Calculated properties

Within a collision-limit estimate on r2SCAN-D4//PBE0-D3(BJ), the gas-phase reaction GeMe3Br → GeMe2Br + Me (remark: not checked against measurements) is found to have a log₁₀ of the upper-bound high-pressure-limit rate coefficient in s⁻¹ at 200 °C of -14.7, a log₁₀ of the upper-bound high-pressure-limit rate coefficient in s⁻¹ at 300 °C of -8.9 and a log₁₀ of the upper-bound high-pressure-limit rate coefficient in s⁻¹ at 400 °C of -4.8.
Within HSEsol, a Vac_Mg center in B1 magnesium monoxide (energetically preferred configuration in each charge state) (remark: not checked against measurements) is found to have a defect relaxation volume for q = 0 of 1.9 Å3.